[OFR2] HfNi₂Cu in I4/mmm, Hf-site Zr (Zr_Hf), 1 in 8: density of states within about 0.4 eV of the Fermi level = 0.410 states/eV per atom
[HSEsol] MgSc2Zn in P4mm, (110) surface, 6.6 Å film: density of states within about 0.2 eV of the Fermi level = 0.655 states/eV per atom
[DFT (r2SCAN)] TiPtAl₂ in P4/mmm: lattice constant a = 2.919 Å, lattice constant c = 7.148 Å, density = 8.096 g/cm³, mean distance to the nearest neighbour = 2.687 Å, mean distance from Pt to its 12 nearest neighbours = 2.734 Å
[HISS] Ti₃GaC(100) surface in P4/mbm, 11.6 Å film (remark: doubtful: it includes the strain energy of another functional's geometry): surface energy = 2.46 J/m2
[HSE03] SnGe4Si in Pm, neutral Si-on-Sn antisite (next to 4 Ge), 24-atom cell: density of states within about 0.4 eV of the Fermi level = 0.025 states/eV per atom
[DFT (r2SCAN)] Ta3V8Au in P3m1: lattice constant a = 5.025 Å, lattice constant c = 8.108 Å
[HISS] RhIn₂(101̄0) surface in P6̄2m, 12.8 Å film: density of states within about 0.2 eV of the Fermi level = 0.361 states/eV per atom
[r²SCAN-L] NiGa₂Al in P2₁/m, neutral Al vacancy defect (Vac_Al), 24-atom cell, from the pure elements (remark: doubtful: it includes the strain energy of another functional's geometry): formation energy = 0.65 eV